compound  symmetry  system  functional  remark  result
C1 Hf1 N3 Zr3  P4mm, No. 99  -  BEEF-vdW  doubtful: it includes the strain energy of another functional's geometry  heat of formation -1.52 eV per atom
Al4 Co3 Fe1  P4/mmm, No. 123  substitutional Pd on the Co site (site 2 of 2), substituted fraction x = 1/12  PBEsol  doubtful  net spin magnetisation per cell 0.708 μ_B
Ni4 U1 Zn1  F-43m, No. 216  substitutional Al on the Ni site, substituted fraction x = 1/16  optPBE-vdW  -  substitution energy E_sub -0.01 eV
ordered Cd0.125Zn0.875O  P3m1, No. 156  neutral O vacancy (site 5 of 8), 64 atoms per supercell, pure elements as reference  r2SCAN+D4  -  E_f 4.28 eV
Y3SnTe2  C2/c  I substituting for Te (site 2 of 2), 1 in 12  PET-OMat-S (machine-learned potential)  -  substitution energy E_sub 1.13 eV
Mn3 O7 Zn1  R-3, No. 148  -  GAM  not the ground state  maximum site-projected spin moment 3.070 μ_B
gallium(II) selenide  -  two-dimensional crystal  PBEsol+D3(BJ)  -  electron affinity χ 3.73 eV
CuNiIrS4  Imma  Rh substituting for Ir, 1 in 4  PBEsol  -  DOS within ~0.4 eV of E_F 0.506 states/eV per atom